Computed values

At the LDA on r2SCAN+rVV10 geometries level, a free-standing (001) slab of polar orthorhombic (Pca21) Hf0.5Zr0.5O2 with 6 cation layers (polar axis c, Hf and Zr in alternate planes, 1×2 cell, with 2 × (OH⁻ added on the positive face and H⁺ added on the negative face), doped with 1 Ce for Hf per 53 Å² cell, dopants in the middle layers) (remark: not checked against measurements) shows a solution energy per Ce, taking up fluorite CeO2 and giving off monoclinic HfO2 of 0.434 eV per Ce.
According to BEEF-vdW on rev-vdW-DF2 geometries, an ordered monolayer of the thiol C6HF5S (R-SH → RS* + ½ H2, R = pentafluorophenyl) on bare (110)-oriented tantalum surface (remark: this kind of calculation missed its lab check; at one density or more, a packing with broken molecules is lower, so the layer may not last; at one density or more, a ring has leant over, and binds through its carbons) has a surface coverage that minimizes the energy per molecule (out of 3.26, 3.72 and 4.35) of 3.72 molecules/nm².
At the PBEsol on r2SCAN+rVV10 geometries level, a freestanding (0001)-oriented film of wurtzite ZnO (P63mc, 7 cation layers thick) (2×2 cell, with 2 × (OH⁻ added on the positive face and H⁺ added on the negative face), doped with 1 Ga for Zn and 1 N for O per 36 Å² cell, dopants in the outermost cation layer at the polarization's negative face) (remark: not checked against measurements) shows a solution energy (taking up β-Ga2O3 and NH3 and giving off wurtzite ZnO and H2O) of 0.028 eV per Ga.
According to r2SCAN on r2SCAN+rVV10 geometries, a W atom (in F4W; bonded to 4 F, and to 2 O of the surface) of the adsorbed product of the step WF5* → WF4* + F* (earlier: WF6 dissociates at its bond to F) on bare monoclinic HfO2(-111) (coverage 0.76 per nm²) (remark: the product may have lower forms) has a ground-state Bader charge of W of 3.14 e.